Calculated properties

PBE0 predicts that the (Sr_Hf–Sc_Hf) defect complex in o-hafnium oxide (space group Pca21, #29) (remark: the host may rearrange around Sc_Hf–Sr_Hf(+2); the host may rearrange around Sr_Hf(+2)) has a binding energy (positive means attraction) for (Sc_Hf-Sr_Hf)^{+2} from Sc_Hf^{0} + Sr_Hf^{+2} of 0.52 eV. HSE predicts that the (O_i–H_i) defect complex in sapphire (alumina) has a binding energy (positive means attraction) for (H_i-O_i)^{+2} from H_i^{+1} + O_i^{+1} of -0.15 eV, a binding energy (positive means attraction) for (H_i-O_i)^{+1} from H_i^{+1} + O_i^{0} of 0.38 eV and a binding energy (positive means attraction) for (H_i-O_i)^{-1} from H_i^{+1} + O_i^{-2} of 1.84 eV. HSE predicts that the (Bi_Si–Au_Si) defect complex in diamond cubic silicon has a binding energy (positive means attraction) for (Au_Si-Bi_Si)^{+1} from Au_Si^{0} + Bi_Si^{+1} of 0.24 eV, a binding energy (positive means attraction) for (Au_Si-Bi_Si)^{0} from Au_Si^{-1} + Bi_Si^{+1} of 0.68 eV and a binding energy (positive means attraction) for (Au_Si-Bi_Si)^{-1} from Au_Si^{-1} + Bi_Si^{0} of 1.07 eV. HSE gives Ga on Zr's site next to Nb on Zr's site in monoclinic ZrO2 (space group P21/c) (remark: the host may rearrange around Ga_Zr–Nb_Zr(+2); the host may rearrange around Ga_Zr(+1)) a binding energy (positive means attraction) for (Ga_Zr-Nb_Zr)^{+2} from Ga_Zr^{+1} + Nb_Zr^{+1} of 0.04 eV. HSE predicts that the (Si_Hf–Mg_Hf) defect complex in ordered Hf0.5Zr0.5O2 (space group Pc, #7) (an ordered alloy) (remark: some electrons of Mg_Hf–Si_Hf(-4) may be the host's own; Mg_Hf–Si_Hf(-4) may not be converged; some electrons of Si_Hf(-2) may be the host's own) has a binding energy (positive means attraction) for (Mg_Hf-Si_Hf)^{-4} from Mg_Hf^{-2} + Si_Hf^{-2} of -0.05 eV. r²SCAN gives the (Vac_Si–Al_Si) defect complex in β-silicon carbide (remark: Al_Si–v_Si can rearrange into a lower defect; v_Si can rearrange into a lower defect) a binding energy (positive means attraction) for (Al_Si-Vac_Si)^{-2} from Al_Si^{-1} + Vac_Si^{-1} of -0.53 eV. r²SCAN predicts that interstitial O next to interstitial O in beta-Ga2O3 (space group C2/m) has a binding energy (positive means attraction) for (O_i-O_i)^{+2} from O_i^{+1} + O_i^{+1} of -0.14 eV, a binding energy (positive means attraction) for (O_i-O_i)^{0} from O_i^{0} + O_i^{0} of 0.26 eV and a binding energy (positive means attraction) for (O_i-O_i)^{-2} from O_i^{-2} + O_i^{0} of 1.09 eV. PBE0 predicts that the (Ga_Si–Ga_Si) defect complex in alpha-quartz silica (remark: the host may rearrange around Ga_Si–Ga_Si(+1)) has a binding energy (positive means attraction) for (Ga_Si-Ga_Si)^{+1} from Ga_Si^{0} + Ga_Si^{+1} of 0.96 eV.